Computed values

Formula	Symmetry	Case	observed	Functional	Remark	Result
orthorhombic potassium dihydrogen phosphate	-	-	KH2PO4 (I-42d): formation enthalpy = -1568 kJ/mol (298 K)	mBEEF	doubtful: it includes the strain energy of another functional's geometry	ΔHf -2.05 eV/atom
InB2P3	P6_3/m	-	-	DFT-LDA	doubtful: it includes the strain energy of another functional's geometry	ΔHf 0.22 eV/atom
Tl2CdZnF6	Fm-3m	-	-	PET-MAD-S 1.6 (machine-learned potential)	-	aggregate compressional wave velocity VP 3.803 km/s; speed of sound (shear waves, polycrystal) 1.789 km/s; θD from the mean sound velocity 240.9 K
CdMg4SeTe4	Imm2	-	-	r2SCAN meta-GGA	-	compression modulus 40 GPa
SnGeSi2N4	I-4	-	-	r2SCAN meta-GGA	-	volume 12.7 Å^3/atom
MnPd3Ni12	P4/mmm	-	-	PET-OMat-S (machine-learned potential)	-	single-crystal elastic constant C44 110.6 GPa; Hill-averaged Poisson ratio 0.308; aggregate compressional wave velocity VP 5.545 km/s; speed of sound (shear waves, polycrystal) 2.922 km/s; θD from the mean sound velocity 427.0 K
ScSiGeTaO8	I-4m2	+0.8% biaxial strain in the (001) plane	-	PET-MAD-S 1.6 (machine-learned potential)	-	energy relative to the unstrained structure 1.583 meV atom⁻¹; mean biaxial stress (tension positive) 2.900 GPa
Fe5CoNi	Cm	-4.5% biaxial strain parallel to (100)	-	GAM	-	volume 11.6 Å^3/atom